Simulation summary

According to r2SCAN+rVV10, the (11-20) surface of α (corundum, R-3c) Ga2O3 (with water at a chemical potential of -1.0 eV from a free molecule's energy at 0 K, lowest termination found) (remark: this method missed its lab check) has a surface energy of 1.15 J/m^2.